Computed values

Ag2Ti4O9 (P-3c1) | r²SCAN with the gap of HSE06, with independent particles | film extinction coefficient at 365 nm: 0.00 | film refractive index at 365 nm: 2.87
GeSiAs2 (Cm, No. 8), carriers: holes | HSE06 hybrid DFT | hole mass m_h along the lowest-mass direction with the HSE06 hybrid functional: 0.22 m₀ | largest principal hole effective mass (HSE06): 12.19 m₀ | assured HSE06 hole DOS effective mass: 1.47 m₀ | p-type Fermi surface complexity factor calculated with the HSE06 hybrid functional: 6.1 | assured valence-band Fermi surface complexity factor N_v*K* from HSE06: 5.4 | minimum vertical separation between the two highest valence bands near the VBM (HSE06): 0.37 eV
CuAu2VTe4 (P-42m, No. 111) | r2SCAN meta-GGA | net magnetic moment μ: 0.00 μB/atom
Mg4GeO6 (R-3m), temperature: 300, bands: hse06, carriers: electrons, doping: 19 | strained cells' stresses (r²SCAN) | P-wave modulus (AMSET input): 254 GPa
Be2B2O5 (Imm2), temperature: 300 | r2SCAN meta-GGA | max. principal κ_L (300 K, BTE, r2SCAN): 141.72 W/m·K | isotope-pure κ_ph at T = 300 K, averaged over directions (BTE, r2SCAN): 81.52 W/m·K | Γ_4ph/Γ_total of heat-carrying phonons at 300 K (r2SCAN, BTE): 3.0 % | κ-weighted median phonon MFP (r2SCAN, BTE, 300 K): 70.5 nm | κ_ph,a (300 K, r2SCAN BTE): 141.72 W/m·K | κ_L along b at 300 K (r2SCAN, phonon BTE): 45.83 W/m·K
samarium zirconate (211) (Fd-3m, No. 227) | r2SCAN meta-GGA | γ_surf: 1.78 J m⁻²
CsBe2SbF8 (P-3, No. 147) | r2SCAN meta-GGA | ¹²¹Sb quadrupole coupling constant: 1.26 mm/s
LaAcTc2O10 (P-4m2, No. 115) | r²SCAN with independent particles and HSE06's gap, where absorption reaches 1 per μm (remark: by direct transitions alone, 0.16 eV above the indirect gap) | photon energy at which the absorption coefficient reaches 1 μm⁻¹: 3.10 eV
NdCr(BO3)2 (10-14) (R-3, No. 148) | r2SCAN meta-GGA | γ_surf: 0.93 J m⁻²
InGaAs2 (I-42d, No. 122), temperature: 300, bands: hse06, carriers: holes, doping: 19 | phonons at Γ and the response to a field (r²SCAN+rVV10) | static relative permittivity supplied to AMSET: 14.7 | effective polar phonon energy: 31 meV
Ca2InGa2GeSi2O12F (P21/m, No. 11) | G0W0 with spin-orbit coupling | calculated band gap: 6.28 eV
rhombohedral germanium selenide | HSE06 hybrid DFT | valence-band DOS effective mass m_d* from HSE06: 1.42 m₀ | p-type Fermi surface complexity factor calculated with the HSE06 hybrid functional: 13.3 | hole mass m_h along the lowest-mass direction with the HSE06 hybrid functional: 0.20 m₀ | largest principal hole effective mass (HSE06): 0.53 m₀ | minimum vertical separation between the two highest valence bands near the VBM (HSE06): 2.18 eV | assured valence-band Fermi surface complexity factor N_v*K* from HSE06: 13.2
Ba4Bi3SnO12 (R-3, No. 148) | r2SCAN meta-GGA | net magnetic moment μ: 0.00 μB/atom
Co7Ni8Ga (Cmmm) | r2SCAN meta-GGA | calculated band gap: 0.00 eV
VReN4H4 (100) (Pmma, No. 51) | r²SCAN+rVV10 | γ_surf: 0.23 J m⁻²
CoTe3 (001) (Pnnm, No. 58), NM calculation | r²SCAN+rVV10 | γ_surf: 0.52 J m⁻²
LaAlN2 (Pbca) | HSE06 hybrid DFT | calculated band gap: 3.11 eV
K4CuIn5Se10 (P-1, No. 2) | r²SCAN+rVV10 | formation energy: -0.95 eV/atom
cubic indium germanate | HSE06 hybrid DFT | calculated band gap: 3.15 eV; vs expt.: In2Ge2O7 (C2/m): band gap = 4.43 eV
La4Si2O7S3 (I41/amd, No. 141) | HSE06 hybrid DFT | calculated band gap: 3.74 eV
CaGa3N3 (11-20) (R3m, No. 160) | r2SCAN meta-GGA | γ_surf: 1.49 J m⁻²
YTa2N4 (Cmcm), (130) surface | r2SCAN meta-GGA | γ_surf: 1.44 J m⁻²
Cu3Ta7O19 (P63/m, No. 176) | r²SCAN+rVV10 | cell volume per atom: 11.6 A^3/atom
CdZn3Sb2Te3 (P2221) | r²SCAN+rVV10 with the gap of HSE06, with independent particles | highest principal refractive index n_max (1550 nm): 3.13